{"formula": "AlInSb2", "sg": "I-42d, #122", "xc": "r2SCAN+rVV10", "calculated band-gap energy [eV]": 1.10}
{"formula": "Ir2PrSi2", "sg": "I4/mmm, #139", "xc": "PBEsol", "PBEsol band gap excluding f states (at the Hubbard-I valence) [eV]": 0.0}
{"formula": "AlBrTe", "sg": "Pbca, #61", "xc": "DD-r2SCANH with spin-orbit coupling", "minimum direct energy gap less the fundamental gap with the dielectric-dependent hybrid DD-r²SCANH [eV]": 0.11}
{"formula": "AsCsSiTe", "sg": "P6_3mc, #186", "case": "temperature: 300", "xc": "HSE06", "HSE06 κ_ph(300 K) along the crystallographic c axis from the Peierls–Boltzmann equation [W/m-K]": 1.67}
{"formula": "Tl3InTe4", "sg": "I-42m", "case": "temperature: 600, bands: hse06", "xc": "Boltzmann transport with scattering in proportion to the density of states (r2SCAN's bands fitted to HSE06's, with spin-orbit coupling)", "thermopower of the undoped material at 600 K with DOS-proportional scattering [uV/K]": -141}
{"formula": "O2Si", "sg": "Fdd2, #43", "xc": "r2SCAN, for one domain at 0 K", "absolute c-axis piezoelectric strain coefficient d_33 [pC/N]": 0.0}
{"formula": "sphene (CaO5SiTi)", "sg": "C2/c, #15", "xc": "PBE0, of the electrons alone, at long wavelengths", "n_max − n_min": 0.182, "n": 1.944, "measured": "refractive index 1.907 (sphene (titanite), at 589 nm, middle principal value); CaO5SiTi (titanite (sphene), P21/c): size of the birefringence 0.13 (single crystal)"}
{"formula": "Ca2TaNbO4F2", "sg": "Pbcm", "xc": "HSE06", "calculated band-gap energy [eV]": 2.51}
{"formula": "LuMg2N2", "sg": "P-3m1, #164", "case": "spin-orbit: if heavy", "xc": "the Boltzmann equation for a metal (r2SCAN, scaled by Ziman's formula, with PBEsol's spin-orbit correction)", "phonon-limited resistivity at 77 K from the Ziman formula (r2SCAN, including any spin-orbit correction) [μΩ-cm]": 2.38}
{"formula": "MgCdSn2P4", "sg": "I-4", "case": "(211) surface", "xc": "r2SCAN+rVV10", "surface energy per unit area [J m-2]": 0.90}
{"formula": "CoRhSi4", "sg": "I4_1/amd, #141", "xc": "r²SCAN", "density [g cm⁻³]": 5.56, "energy relative to competing phases [meV per atom]": 37, "cohesive energy (E_coh) [eV per atom]": 5.25, "DOS at the Fermi level [per eV per atom]": 0.30}
{"formula": "skutterudite EuFe4P12", "xc": "r²SCAN", "average volume per atom [Å³/atom]": 13.9}